BiSbSe3 (space group R3m), sheet, 3 layers
functional: PBE+D3(BJ)
remark: doubtful
ionisation energy: 5.25 eV

Mn2GaAlSn2 (space group P4mm), neutral point defect V(Sn) (next to 4 Al, 1 Ga and 4 Mn), 24-atom cell, from the pure elements
functional: TPSS
remark: doubtful: it includes the strain energy of another functional's geometry
formation energy E_f: 2.47 eV

CoNiGeSi(010) surface (space group Pmn2_1), 10.5 Å film
functional: PBEsol
avg. NN distance rNN: 2.294 Å
slab thickness d between the centres of the outermost atoms: 9.756 Å
smallest interatomic separation: 2.249 Å

1T'-MoTe2
functional: LDA
DOS near EF (about ±0.4 eV): 0.375 states/eV per atom

HfZrO4 (space group P-4m2), neutral point defect V(O) (next to 2 Zr), 24-atom cell
functional: AM05
calculated largest Eg near the Fermi energy: 2.766 eV
calculated ε(lowest unoccupied) − ε(highest occupied): 1.088 eV

ZrHf5N6 (space group C2/m)
functional: PBEsol
DOS near EF (about ±0.4 eV): 0.279 states/eV per atom

PbBi(110) surface (space group P4/mmm), 12.5 Å film
functional: PBE
surface energy: 0.32 J/m2

MgZnO2(11-20) surface (space group R-3m), 4.5 Å film
functional: LDA
ionisation energy: 4.55 eV

KNaAg4S3 (space group Cm)
functional: r²SCAN
formation energy from the elements: -0.56 eV/atom

PtS (space group P4_2/mmc), point defect As(S), under -0.75% of biaxial strain in the (001) plane, 2.78% As
functional: GFN1-xTB (tight binding)
calculated ε(lowest unoccupied) − ε(highest occupied): 0.000 eV

FeSi-type CrSi
functional: PBEsol
lattice parameter along the a axis: 4.548 Å
observed: a = 4.629 Å (B20 (FeSi type), X-ray diffraction)

GaAlN2 (space group P3m1), neutral point defect N(Al), 36-atom cell, from the pure elements
functional: PBEsol
formation energy E_f: 9.03 eV